First-principles data

NH on Ni-terminated delta-Ni2Si(100), cell setting b < a < c, surface cell area 1.05 nm²
functional: rev-vdW-DF2
WF at 1.0 per nm²: 4.68 eV
mean Bader charge per adsorbate at 1.0 per nm²: -1.10 e
WF at 3.8 per nm²: 4.26 eV
mean Bader charge per adsorbate at 3.8 per nm²: -1.12 e
WF at 5.7 per nm²: 3.95 eV
mean Bader charge per adsorbate at 5.7 per nm²: -1.11 e

coherently strained Al on Pd(100), 3 ML coverage
functional: r2SCAN+rVV10
remark: the slab's magnetism may be an artefact
work function, φ: 4.44 eV
shortest bond from the contact layer to a substrate Pd atom: 2.55 Å
Bader charge per atom in the first layer: 1.28 e
absolute value of the Hirshfeld-projected spin moment per atom, top layer: 0.00 Bohr magnetons

cubic Pt (platinum) in Fm-3m, free-standing [110] nanowire (d = 0.64 nm), 6 atoms per period
functional: PBEsol
remark: this method missed its lab check on elements' work functions
electron work function: 5.57 eV

C2H5 on Al-terminated theta-CuAl2(001), surface cell area 1.46 nm²
functional: rev-vdW-DF2
remark: the surface itself rearranges
WF at 4.1 per nm²: 4.16 eV
mean Bader charge per adsorbate at 4.1 per nm²: -0.70 e
WF at 4.8 per nm²: 4.11 eV
mean Bader charge per adsorbate at 4.8 per nm²: -0.69 e
WF at 5.5 per nm²: 4.13 eV
mean Bader charge per adsorbate at 5.5 per nm²: -0.69 e